Calculations on Ti3LaBa2O8 (space group #123) with GGA-PBE yield a computed band-gap energy of 0.00 eV.
With rev-vdW-DF2, we obtain for Ag3As (space group Pmm2) (+1% biaxial strain in the (001) plane) a computed band-gap energy of 0.00 eV.
Calculations on RuSr2O2S2 (space group #44) with GGA-PBE yield a computed band-gap energy of 0.00 eV.
With PBE+U, we obtain for CoLiF4 (space group #14) (↑↓↑↓ spin stacking of (001) planes) a computed band-gap energy of 2.37 eV.
Calculations on ordered Ga0.5Al0.5P0.5Sb0.5 (space group #25) with PBE0 yield a computed band-gap energy of 1.66 eV.
With GGA-PBE, we obtain for In2PO5 (space group #2) a computed band-gap energy of 2.26 eV.
With GW (G₀W₀@PBE), we obtain for ordered AlTe0.25Se0.25S0.5 (space group #156) a computed band-gap energy of 1.60 eV.
With rSCAN, we obtain for HfAl2CaO6 (space group #155) a computed band-gap energy of 4.27 eV.
With HSE06, we obtain for ScIn3O6 (space group #146) a computed band-gap energy of 3.71 eV.
With B3LYP, we obtain for TiO2 (space group P42/nmc) (on the lattice of ZrO2) a computed band-gap energy of 3.45 eV. Experimentally, unstrained TiO2 (phase not stated) has a band gap of 3.2 eV (pure).
Calculations on HfSSe (space group #156) with LDA yield a computed band-gap energy of 0.32 eV.
Calculations on MgZnO2 (space group Pmn21) with HSE06 yield a computed band-gap energy of 3.45 eV. Experimentally, Mg0.5Zn0.5O (alloy) has a band gap of 4.5 eV (film, metastable solid solution).
With BLYP, we obtain for PtLi2O2 (space group #71) a computed band-gap energy of 1.73 eV.
With GGA-PBEsol, we obtain for marcasite-type FeSe2 (space group Pnnm) (-1% biaxial strain in the (010) plane) a computed band-gap energy of 0.30 eV. In experiments on unstrained FeSe2 (Pnnm), the band gap is 0.9 eV.
With HSE06, we obtain for ScSi2TaO8 (space group I-4m2) (+1% uniaxial strain along [001]) a computed band-gap energy of 5.16 eV.
Calculations on a 2D sheet of MoTaSeTe3 (in-plane uniaxial ε = +1%, ⊥ shortest lattice translation) with r²SCAN yield a computed band-gap energy of 0.00 eV.
Calculations on Al4NSb3 (space group #38) with LAK yield a computed band-gap energy of 0.00 eV.
With GW (G₀W₀@PBE), we obtain for ordered W0.5Mo0.5SeTe (space group #187) ((0001) plane strained biaxially by +2.4%, remaining dimensions unchanged) (remark: doubtful: the step to a band edge, which was taken from another method's bands, may not hold here) a computed band-gap energy of 0.71 eV.
With optB88-vdW, we obtain for Nb3AsP2 (space group #5) (biaxial ε∥ = +0.8%, (001) plane) a computed band-gap energy of 0.00 eV.
Calculations on 1T-tin diselenide with GGA-PBE yield a computed band-gap energy of 0.23 eV. Measurements on it find a band gap of 1.0 eV (CdI2 type (C6), indirect).
Calculations on SnCeSr2O6 (space group #123) with HSE06 yield a computed band-gap energy of 4.51 eV.
Calculations on 3C-silicon carbide (space group #216) (ε_[001] = -1.2%, uniaxial) with GW (G₀W₀@LDA) yield a computed band-gap energy of 2.11 eV. Experimentally, unstrained SiC (3C, F-43m) has a band gap of 2.39 eV.
With HSE06@PBE, we obtain for AlGa4InP6 (space group #146) ((0001) plane strained biaxially by +2%, remaining dimensions unchanged) a computed band-gap energy of 1.78 eV.
With GGA-PBEsol, we obtain for a 2D sheet of ordered CdS0.5Se0.25Te0.25 a computed band-gap energy of 0.00 eV.
With WC, we obtain for rubidium niobate (space group #221) a computed band-gap energy of 1.46 eV.
With HSE06@PBE, we obtain for ordered WSe1.25Te0.75 (space group #8) (remark: doubtful: the k-points may have missed a band edge, or a crossing of bands) a computed band-gap energy of 1.22 eV.
Calculations on SrGe6N8 (space group #44) with HSE06@PBE yield a computed band-gap energy of 4.22 eV.
Calculations on PbSiGe2 (space group #156) (biaxial ε∥ = +0.75%, (0001) plane) with LDA yield a computed band-gap energy of 0.00 eV.
With revTPSS, we obtain for ordered In0.5Ga0.25Al0.25Sb (space group #25) (biaxial ε∥ = -1%, (001) plane) a computed band-gap energy of 0.32 eV.
Calculations on TaSi5Ge6 (space group #115) (P = 2 GPa) with GGA-PBEsol yield a computed band-gap energy of 0.00 eV.
With vdW-DF2, we obtain for CaCu5-type Co5La (space group #191) (biaxial ε∥ = -2%, (0001) plane) a computed band-gap energy of 0.00 eV.
With HSEsol, we obtain for PbRu2SrO6 (space group #123) (P = 2 GPa) a computed band-gap energy of 0.00 eV.